Within rev-vdW-DF2, the reaction BN* → B* + N* on Ir(111) is found to have a B-N bond length in the transition state (breaking bond) of 2.23 angstrom, a magnitude of the imaginary vibrational wavenumber at the saddle point, slab kept rigid of 280 cm⁻¹, a q_Bader(ads) at the TS of -0.18 e and a ΔZPE‡ (forward) of -0.03 eV.